First-principles data

monoclinic HfO2 (P21/c, #14), complex of scandium at the hafnium position and an oxygen vacancy (Sc_Hf–V_O), charge +2, spin 1/2, on the O site with 3 Hf at a mean 2.08 Å, about C1 symmetry, nucleus: Hf with 6 O at 2.02 to 2.22 Å, 3.61 Å from the atom with the most spin
functional: PBEsol on HSE06 geometries
net spin within the atom's Voronoi cell: -0.001 electrons

SrF2 (Fm-3m, #225), fluorite-type structure, in tension along [110], other stresses relaxed
functional: r2SCAN meta-GGA
remark: past the first instability in r2SCAN
energy relative to the unstrained structure at 30% tensile strain: 239.1 meV atom⁻¹
energy relative to the unstrained structure at 32.5% tensile strain: 265.4 meV atom⁻¹

metathesis reaction Sn(C2H5)2(CH3)2 + Zn(C2H5)2 → Sn(C2H5)3(CH3) + Zn(C2H5)(CH3) in the gas phase
functional: transition-state theory with Eckart tunneling on PBE0-D3(BJ)//ωB97X-D3(BJ)
remark: not checked against measurements
decadic logarithm of the reaction rate constant in cm³ per molecule per second at 100 °C in the high-pressure limit: -34.8
decadic logarithm of the reaction rate constant in cm³ per molecule per second at 200 °C in the high-pressure limit: -31.0
decadic logarithm of the reaction rate constant in cm³ per molecule per second at 300 °C in the high-pressure limit: -28.5
decadic logarithm of the reaction rate constant in cm³ per molecule per second at 400 °C in the high-pressure limit: -26.6

gaseous PF2, name: phosphorus difluoride
functional: G0W0@ωB97X-D3(BJ)//ωB97X-D3(BJ)
remark: not checked against measurements
binding energy of occupied level 7, counted from the highest, with levels of like energy grouped: 17.7 eV
binding energy of occupied level 8, counted from the highest, with levels of like energy grouped: 18.8 eV
binding energy of occupied level 9, counted from the highest, with levels of like energy grouped: 21.4 eV
binding energy of occupied level 10, counted from the highest, with levels of like energy grouped: 22.3 eV
binding energy of occupied level 11, counted from the highest, with levels of like energy grouped: 38.2 eV
binding energy of occupied level 12, counted from the highest, with levels of like energy grouped: 38.9 eV

polar orthorhombic Hf0.5Zr0.5O2 (space group 29) with cation-site Mg at 6.25% and compensating O vacancies on 3.12% of the O sublattice, (111) film at -2% biaxial strain, one quasi-random Hf15Zr15Mg2O62 cell, uniform polarization reversal through the tetragonal structure
functional: DFT-LDA
remark: not checked against measurements; the tetragonal structure is distorted
polarisation switching barrier: 17.9 meV per formula unit
total energy change on polarization reversal with the dopant configuration frozen: 12.7 meV per formula unit
Psp (half the switching charge along c): 45.3 μC/cm2

h-BN, complex of aluminum at the boron position and antisite boron on the nitrogen sublattice (Al_B–B_N), at the measured lattice, charge -1, spin 1/2, about Cs symmetry, nucleus: Al with 3 N at 1.77 to 2.05 Å and 1 B at 1.91 Å, part of the defect, 1.91 Å from the atom with the most spin
functional: HSE06 hybrid DFT
e²qQ/h of ²⁷Al: 20.0 MHz
EFG asymmetry (Vxx − Vyy)/Vzz: 0.20
net spin within the atom's Voronoi cell: 0.122 electrons
integrated s spin density inside the atomic PAW sphere: 0.031 electrons
net p-electron spin within the atom's projector augmented-wave sphere: 0.057 electrons
d-orbital spin population in the atom's PAW sphere: 0.011 electrons

clean Al(111) surface, W atom (in Cl4W; bonded to 4 Cl, and to 4 Al of the surface) of the adsorbed product of the step WCl5 → WCl4* + Cl*, coverage 0.91 per nm²
functional: r2SCAN ΔSCF on r2SCAN+rVV10 geometries
remark: not checked against measurements; the product may have lower forms; about the mean of a spin-split line; less sure for a transition metal in a compound
W 4f7/2 BE shift from W with 6 bonded F neighbors in WF6 vapor (WF of the adsorbate-free surface added): -10.23 eV
initial-state W 4f7/2 binding energy shift (vs. W bound to 6 F in gaseous WF6, work function of the adsorbate-free surface added): -5.88 eV
final-state (FS) term of the W 4f7/2 CLS (ref. W bound to 6 F in WF6 gas, adsorbate-free surface WF added): -4.35 eV

reaction MoO2Cl2* → MoOCl2* + O* on Si-terminated Mo3Si(110) precovered with 7.4 CH3 per nm², 1.35 nm² cell
functional: r2SCAN+rVV10//rev-vdW-DF2
remark: the same calculation in rev-vdW-DF2 missed its lab check on clean surfaces' barriers; the surface itself rearranges; the layer rearranges into a higher form than its reference, and a lower one may exist; the layer has a lower arrangement that the search missed; the barrier may be far too high, as the path may not begin at the reactant's lowest pose; the barrier may be far too high, as the top wasn't joined to the reactant; no saddle, as the path falls straight to the products
barrier along the proposed path, relative to the adsorbed reactant: 0.78 eV

Ga-Zn-O in the amorphous phase (Ga:Zn at. ratio 1:2), O atom (bonded to 1 Ga and 2 Zn; to 1 Ga and 3 Zn without the defect; 3.60 Å from the defect) at interstitial H (charge -1; as a hydroxyl; nearest metals Zn at 2.2 Å, Zn at 2.4 Å, Zn at 2.5 Å, Zn at 2.6 Å and Zn at 2.7 Å)
functional: HSE06 on r2SCAN geometries
remark: such values missed their lab check; a learned potential made the glass; metals trap two of the electrons, and in HSE06 such forms are almost never as stable as charge +1; includes a lasting rearrangement of the glass
oxygen-17 quadrupolar coupling C_Q: 4.74 MHz

HfF4(100), ligand transfer F* + BCl3 → Cl* + BFCl2, which hands Cl to a top Hf atom (originally bonded to 6 F; already with 2 Cl in place of as many F), 1.52 nm² cell
functional: HSE06-D3(BJ)//r2SCAN+rVV10
remark: r2SCAN+rVV10 missed its lab check on barriers; other bonds change too
activation barrier relative to the adsorbed state: 0.65 eV
energy of the transition state relative to the isolated reactants: 0.31 eV
ETS − E_products(ads): 0.67 eV
overall barrier including desorption (largest rise from any state to a later one): 0.65 eV

wet-etch step in which HF2⁻(aq) cleaves the Si-Si bond of SiH3-SiH3 (cluster model of Si), 4 further explicit waters, etchant at 1 mol/L, associative path
functional: DLPNO-CCSD(T)/CBS//B3LYP-D4 plus ωB97M-V/SMD solvation
remark: this method missed its lab check
Gibbs free energy of association of the separated reactants into the reactant complex at 25 °C: 29.6 kJ mol⁻¹
first transition-state free energy referenced to the reactants at infinite separation (silicon–fluorine bond formation, 25 °C): 82.3 kJ mol⁻¹
free energy of intermediate 1 (adduct) at 25 °C with respect to the separated reactants: 71.0 kJ mol⁻¹
Gibbs energy of the 2nd intermediate with respect to the infinitely separated reactants at 25 °C (bond ruptured, new group attached to the centre): 98.5 kJ mol⁻¹
Gibbs energy ΔG of transition state 3 (involving 2 hydrogen transfers) at 25 °C referenced to the reactants at infinite separation: 110.6 kJ mol⁻¹
free energy of the product complex with respect to the isolated reactants at 25 °C: -71.2 kJ mol⁻¹

amorphous oxide with a metal composition of In:Ga:Zn = 2:1:2, In atom (with a share of the trapped electrons; neighbours O at 2.18 and 2.19 Å; nearest metal Zn at 3.06 Å; 3.56 Å from the defect) at interstitial H (charge -1; as a hydroxyl; nearest metals Zn at 2.4 Å, In at 2.5 Å, Zn at 2.6 Å, Zn at 3.0 Å and In at 3.0 Å)
functional: HSE06 on r2SCAN geometries
remark: such values missed their lab check, which had only other elements; a learned potential made the glass; it may ionize in a larger cell; metals trap two of the electrons, and in HSE06 such forms are almost never as stable as charge +1; includes a lasting rearrangement of the glass
C_Q(¹¹⁵In): 360 MHz
electric-field-gradient (EFG) asymmetry η: 0.48

wurtzite GaN (P63mc, #186), complex of boron at the gallium position and zinc at the gallium position (B_Ga–Zn_Ga), in its lowest form at each charge
functional: HSE06 hybrid DFT
remark: not checked against measurements
defect level E(0/-1) − Ev, hydrostatic strain with ΔV/V₀ = -1.5%: 0.469 eV
defect level E(0/-1) − Ev, hydrostatic strain with ΔV/V₀ = +1.5%: 0.719 eV
thermodynamic transition level ε(0/-1) relative to the valence band maximum under -2% biaxial strain in the (001) plane: 0.203 eV
thermodynamic transition level ε(0/-1) relative to the valence band maximum under +2% biaxial strain in the (001) plane: 0.883 eV
(0/-1) charge transition level above the VBM at -1% strain under uniaxial stress along [100], most favorable defect orientation: 0.517 eV
(0/-1) charge transition level above the VBM at +1% strain under uniaxial stress along [100], most favorable defect orientation: 0.642 eV

Ru(10-11) slab with a single Ta-for-Ru substitution at 4.4 Å depth
functional: RPBE on rescaled rev-vdW-DF2 geometries
remark: the same calculation in rev-vdW-DF2 missed its lab check on pure metals
substitution energy of Ta for Ru relative to bulk Ta and bulk Ru: -0.75 eV

a single Co adatom on Ta(110) with Au in a quarter of its top layer
functional: transition-state theory on r2SCAN+rVV10
remark: not checked against measurements; the added element's arrangement is assumed; the prefactor is assumed, and may be tenfold off
exchange rate per path with a surface atom at 25 °C: 0.00067 s⁻¹
exchange rate per path with a surface atom at 100 °C: 0.98 s⁻¹
exchange rate per path with a surface atom at 250 °C: 4000 s⁻¹
exchange rate per path with a surface atom at 400 °C: 400000 s⁻¹

initially clean Au(100) after adsorption of 3.0 I atoms per nm², removal of one surface atom as AuI3(g), 1.34 nm² cell
functional: r2SCAN+rVV10
remark: not checked against measurements; an upper bound
lowest-energy removal cost among the sites examined, any ligands taken off the surface: 5.69 eV

shorted capacitor of tetragonal (P42/nmc) Hf0.5Zr0.5O2 (100) between RuAl(110) electrodes, 8 cation planes thick, ordered alloy, clamped to the polar phase's lattice, pseudocubic indices, fourfold axis in the plane along the polar phase's long axis, CsCl-type RuAl strained to fit the film, abrupt single-domain model, at the wider of its two interfaces
functional: r2SCAN+rVV10
remark: not checked against measurements
2D density of Zr(film)···Al(electrode) close contacts: 5.0 per nm²
minimum distance between Zr in the film and Al in the electrode: 2.87 angstrom
mean interfacial bond length between film Zr and electrode Al: 3.02 angstrom
2D density of Hf(film)···Al(electrode) close contacts: 6.3 per nm²
minimum distance between Hf in the film and Al in the electrode: 2.97 angstrom
mean interfacial bond length between film Hf and electrode Al: 3.20 angstrom

Ga2O3 with an amorphous structure, O atom (bonded to 3 Ga; 3.42 Å from the defect) at interstitial H (charge -1; as a hydroxyl; nearest metals Ga at 2.4 Å, Ga at 2.4 Å, Ga at 2.5 Å, Ga at 3.0 Å and Ga at 3.2 Å)
functional: r2SCAN meta-GGA
remark: not checked against measurements; a learned potential made the glass; metals trap two of the electrons; without the cell's charged background, about 0.2 eV higher per unit of positive charge; with the core hole its sign may differ
ΔEB(O 1s, initial state) with respect to the pristine-film O average: -0.09 eV
O 1s binding energy shift in the initial-state approximation, relative to the same atom without the defect: 0.10 eV

VSi2 (P6222, #180), oxygen diffusing interstitially, in the fastest direction, within the (001) plane
functional: r2SCAN + harmonic transition-state theory
remark: not checked against measurements; a lower path may have been missed
log₁₀[D(100 °C)/(m² s⁻¹)]: -12.7
log₁₀[D(400 °C)/(m² s⁻¹)]: -10.3
log₁₀[D(800 °C)/(m² s⁻¹)]: -9.1
Arrhenius activation energy Ea of diffusion at 400 °C: 0.42 eV
log10 D0 (D0 in m²/s, T = 400 °C): -7.2

ZnInGaO4 (R3m, #160), manganese at the zinc position (Mn_Zn), ordered model, charge +3, 2 unpaired electrons
functional: r2SCAN meta-GGA
smallest eigenvalue of the on-site force-constant matrix of Mn: 24.2 eV/Å²
intermediate principal on-site spring constant k_mid of manganese: 43.8 eV/Å²
on-site IFC of Mn (stiffest axis): 43.8 eV/Å²

amorphous oxide with a metal composition of In:Ga:Zn = 2:1:3, In atom (with a share of the trapped electrons; neighbours O at 2.07 and 2.07 Å; nearest metal Zn at 2.67 Å; 3.11 Å from the defect) at interstitial H (charge -1; as a hydroxyl; nearest metals Ga at 2.3 Å, In at 2.7 Å, Zn at 2.7 Å, In at 2.9 Å and In at 3.0 Å)
functional: r2SCAN meta-GGA
remark: not checked against measurements; a learned potential made the glass; the structure isn't a minimum in HSE06; it may ionize in a larger cell; metals trap two of the electrons, and in HSE06 such forms are almost never as stable as charge +1; without the cell's charged background, about 0.2 eV higher per unit of positive charge; with the core hole its sign may differ
ΔEB(In 1s, initial state) with respect to the pristine-film In average: 0.26 eV
In 1s binding energy shift in the initial-state approximation, relative to the same atom without the defect: 0.14 eV

3C-GaP, molybdenum interstitial defect (Mo_i), in the growth that favours it most, with chemical potentials relative to the elements of -0.47 eV for Mo
functional: r2SCAN with HSE06 band edges
remark: a lower state may be missing; an unsure finite-size correction; not checked against measurements
E_f(q = +3, EF = E_VBM): 2.77 eV

Al8SbAs7 (F-43m), Bi on Al's site, an ordered alloy, on the 16e site with 4 As neighbours at a mean 2.48 Å
functional: r2SCAN with HSE06 band edges
remark: spin-orbit coupling matters here, and is left out; a charge may not be stable
transition level ε(+2/+1) measured from the VBM: 0.14 eV
transition level ε(+2/+1) measured down from the CBM: 1.51 eV

amorphous oxide with a metal composition of In:Ga:Zn = 1:2:1, O atom (bonded to 1 Ga and 3 Zn; 2.48 Å from the defect) at an O vacancy with one H 3.9 Å away (charge -1; as H on metal; the missing O was bonded to 1 In and 2 Ga; the metals nearest to the vacant site are In at 1.4 Å, Ga at 1.7 Å, Zn at 2.2 Å, Ga at 2.8 Å and Zn at 3.6 Å)
functional: r2SCAN meta-GGA
remark: not checked against measurements; a learned potential made the glass; metals trap two of the electrons, and in HSE06 such forms are almost never as stable as charge +1; without the cell's charged background, about 0.2 eV higher per unit of positive charge; with the core hole its sign may differ
ΔEB(O 1s, initial state) with respect to the pristine-film O average: 0.30 eV
O 1s binding energy shift in the initial-state approximation, relative to the same atom without the defect: -0.02 eV

monoclinic ZrO2, palladium at the zirconium position (Pd_Zr), net spin 2 μB at charge +2 and 1 μB at charge +1, in a metastable form at charge +2
functional: HSE06 hybrid DFT
remark: the same atoms are lower as another defect; the host also self-traps holes; from an extrapolated curve; such barriers missed their lab check, and real ones can be far lower
Marcus activation energy for hole capture by the defect in charge state +1: 0.14 eV

the aqueous oxidation of the Si-Si bond of Si(OH)3-SiH2PH2 (a cluster model of phosphorus-doped silicon) by peracetic acid, 3 further explicit waters, etchant at 1 mol/L, multistep oxidation
functional: r2SCAN-D4/SMD//B3LYP-D4
remark: this method missed its lab check; in ωB97M-V/SMD it lies below a neighboring minimum, so is no barrier from that side
free energy of the hydrogen-transfer transition state TS2 with respect to the isolated reactants at 25 °C: 38.2 kJ mol⁻¹

C on Ga's site with added H near the interface of Al2O3 on cation-terminated In0.5Ga0.5As(001), 2.9 Å into the In0.5Ga0.5As from interface 1, the upper cation-terminated (001) face of In0.5Ga0.5As against Al2O3
functional: HSE06 hybrid DFT
remark: one site in one model; this method missed its lab check
isotropic 75As hyperfine splitting constant of the atom bearing the most spin density, in the +1 charge state: 62.5 MHz

V2AlC (P63/mmc, #194), palladium interstitial defect (Pd_i)
functional: RPBE on r2SCAN geometries
remark: not checked against measurements
dissolution energy of Pd, referenced to bulk Pd: 1.91 eV

CCHCCC* on Al/Ru-terminated RuAl(110)
functional: r2SCAN+rVV10//rev-vdW-DF2
remark: the same calculation in rev-vdW-DF2 missed its lab check; the slab's lower magnetic state isn't used
formation energy referenced to gas-phase CH4 and H2: 7.55 eV

clean Si0.5Ge0.5(001) with the 2×1 reconstruction, band of the antisymmetric deformation of GeH3 bonded to Si (2 modes per cell) at the reacting site after the step GeH4(g) → GeH3* + H* (at the two atoms of one dimer (bare Si and bare Si)), 2.5 nm² cell
functional: r2SCAN+rVV10
remark: not checked against measurements; the product may have lower forms
per-cell infrared absorption intensity for light polarized normal to the surface: 2.1 km/mol

the reaction SiClN(CH3)2* → N(CH3)2* + SiCl* on Mo/Si-terminated tetragonal MoSi2(110)
functional: rev-vdW-DF2
remark: not checked against measurements
energy of reaction with all species adsorbed separately: 0.37 eV

amorphous oxide with a metal composition of In:Ga:Zn = 1:1:2, Zn atom (bonded to 4 O; 3.42 Å from the defect) at interstitial H (charge -1; as H on metal; nearest metals Zn at 1.7 Å, Ga at 1.7 Å, Zn at 2.6 Å, Ga at 3.2 Å and In at 3.3 Å)
functional: HSE06 on r2SCAN geometries
remark: such values missed their lab check; a learned potential made the glass; usually not the lowest form at this charge; includes a lasting rearrangement of the glass
zinc-67 quadrupolar coupling C_Q: -19.3 MHz